DFT results

compound; symmetry; functional; result
C14H8Se2; P21/c; DFT (LDA); hole mass (harmonic mean over directions) 2.248 m_e
Hf3Ti3CoSeS; P-6; DFT (r2SCAN); formation energy -0.77 eV per atom